Simulation summary

orthorhombic Ca1 Cl1 Cs2 I3 in Immm
functional: DFT-LDA
shear modulus (Hill average): 5.71 GPa
Young's modulus (Hill average): 15.57 GPa
highest zone-centre vibration of the computed cell: 298.4 cm⁻¹
Poisson's ratio (Hill average): 0.362
longitudinal speed of sound in a polycrystal: 2.546 km/s
transverse speed of sound in a polycrystal: 1.185 km/s

tetragonal Ga1 Nb1 Ni6 in P4/mmm
functional: MACE-MPA-0 (machine-learned potential)
shear modulus (Hill average): 95.83 GPa
Young's modulus (Hill average): 247.4 GPa
elastic constant C11: 293.9 GPa
elastic constant C12: 151.7 GPa
elastic constant C13: 152.3 GPa
elastic constant C33: 274.4 GPa

trigonal Rb1 Sc1 Se2 in P-3m1
functional: PET-OMAD-S (machine-learned potential)
shear modulus (Hill average): 23.67 GPa
Young's modulus (Hill average): 59.58 GPa
elastic constant C11: 70.89 GPa
elastic constant C12: 25.23 GPa
elastic constant C13: 21.92 GPa
elastic constant C33: 91.51 GPa

hexagonal Cs1 La2 O4 Rb1 in P-6m2
functional: PET-OMat-S+D3(BJ) (machine-learned potential)
shear modulus (Hill average): 31.98 GPa
Young's modulus (Hill average): 82.84 GPa
elastic constant C11: 149.6 GPa
elastic constant C12: 54.59 GPa
elastic constant C13: 28.59 GPa
elastic constant C33: 101.8 GPa